compound, space group, system, method, remark, result
B5Lu3O12, "Pmna, orthorhombic", excess electron self-trapped as a small polaron, r²SCAN, -, polaron stabilization energy 0.30 eV; energy level below the conduction band minimum 1.17 eV; distortion energy E_dist 0.87 eV
AgAlSeTe(110) surface, "Cc, monoclinic", "Te-terminated, with Al beneath, from the bulk band edges", HSE06, -, ionization energy 6.01 eV
orthorhombic CrO3Y(100) surface, -, "terminated by 2 O, with Y beneath, from the bulk band edges", r2SCAN+U, -, electron affinity χ 2.58 eV
In5RbS8, "C2/m, monoclinic", "antisite indium on the sulfur sublattice, site 4i at 0.26 0 0.35", r2SCAN with HSE06 band edges, further charges may be stable, (+3/+1) CTL above the VBM 1.57 eV; (+3/+1) CTL below the CBM 0.76 eV; (+1/-1) CTL above the VBM 2.25 eV; (+1/-1) CTL below the CBM 0.09 eV; (-1/-3) CTL above the VBM 2.25 eV; (-1/-3) CTL below the CBM 0.08 eV